First-principles data

monoclinic Sr2RhSe3F (space group Pc) / r2SCAN / magnetic moment: 0.00 μB per atom
tetragonal Cu4O4TeS (space group P4/mmm) / r2SCAN+rVV10 (remark: the magnetic order is undecided) / magnetic moment: 0.16 μB per atom
SrScZrN3 (space group Imm2) / r2SCAN / magnetic moment: 0.00 μB per atom
orthorhombic MnSnS2 (space group Pnma) / r2SCAN+rVV10 / magnetic moment: 0.00 μB per atom
orthorhombic NbRuIn2Sn3 (space group Pmmm) / r2SCAN / magnetic moment: 0.00 μB per atom
tetragonal SrTiO2 (space group P4mm) / r2SCAN+U / magnetic moment: 0.00 μB per atom
monoclinic Ni2Zr(CN2)N2 (space group C2/m) / r2SCAN+rVV10 (remark: the magnetic order is undecided) / magnetic moment: 0.00 μB per atom
trigonal Cu3Zn3In (space group P3m1) / r2SCAN / magnetic moment: 0.00 μB per atom
orthorhombic AuBe (space group Cmcm) / r2SCAN / magnetic moment: 0.00 μB per atom
tetragonal AgCuFeO2ClF (space group P4/nmm) / r2SCAN+U / magnetic moment: 0.00 μB per atom
rhombohedral CoAl3O6 (space group R32) / r2SCAN / magnetic moment: 0.00 μB per atom
orthorhombic Y5B (space group Pmmn) / r2SCAN (remark: the magnetic order is undecided) / magnetic moment: 0.44 μB per atom
CrSi2N4 (space group Fd-3m) / r2SCAN / magnetic moment: 0.00 μB per atom
monoclinic Ni3GeS5 (space group P2_1) / r2SCAN+rVV10 / magnetic moment: 0.00 μB per atom
Y2AgCuO4 (space group Pmm2) / r2SCAN / magnetic moment: 0.00 μB per atom
Pt2TiGe (space group I4/mmm) / r2SCAN / magnetic moment: 0.00 μB per atom